compound  system  functional  remark  +1/0 CTL referenced to the VBM of amorphous In₃GaZn₂O₈ [eV]
Ge on In's site with added H near the interface of amorphous HfO2 on amorphous In3GaZn2O8  3.3 Å into the amorphous In3GaZn2O8 from interface 1  DFT (r2SCAN)  one site in one model; a metastable level in HSE06; the glass itself may hold the carrier; the same calculation in HSE06 missed its lab check  0.80
oxygen vacancy near the a-Al₂O₃/a-In₃GaZn₂O₈ interface  site with 1 Al, 1 Ga and 1 In neighbors in amorphous In₃GaZn₂O₈, 0.1 Å away from interface 1  TASK  one site in one model; a metastable level in HSE06; the glass itself may hold the carrier; the same calculation in HSE06 missed its lab check  1.75